First-principles data

According to ωB97X-D3(BJ), the vapor-phase conversion of InCl₃ and In(CH₃)₃ into In(CH₃)Cl₂ and In(CH₃)₂Cl by exchange of ligands has a ΔrS(298 K, 1 bar) of 6.1 J/(mol K) and a change in zero-point energy on reaction of 3.7 kJ/mol.
At the ωB97X-D3(BJ) level, the gas-phase reaction TaHI₄ + H₂ → TaH₂I₃ + HI shows a ΔrS(298 K, 1 bar) of 34.9 J/(mol K) and a change in zero-point energy on reaction of 5.0 kJ/mol.
At the ωB97X-D3(BJ) level, the gas-phase reaction Hf(CH3O)3Cp + B(OH)(OSiH3)2 → Hf(OB(OSiH3)2)(CH3O)3 + CpH (second reactant: a molecular model of boron's hydroxyl; surface modeled: silica) shows a ΔrS(298 K, 1 bar) of 11.0 J/(mol K).
At the ωB97X-D3(BJ) level, the vapor-phase conversion of IrH₃F₃ and SiH₄ into IrH₄F₂ and SiH₃F by exchange of ligands (remark: a species has a lower, rearranged form; a species is a high-lying quartet, not what would really form) shows a ΔrS(298 K, 1 bar) of 21.6 J/(mol K) and a change in zero-point energy on reaction of -2.1 kJ/mol.